Calculated properties

We ran GGA-PBEsol on a neutral Hᵢ center in La₅Pb₃S in P6₃/mcm (36 atoms per supercell, pure elements as reference) and found that its formation energy is -0.45 eV. We ran GGA-PBEsol on a neutral Vac_In center (site 5 of 5) in Pd₂Ni₂AgIn₅ in P3m1 (30 atoms per supercell, pure elements as reference) and found that its formation energy is 2.46 eV.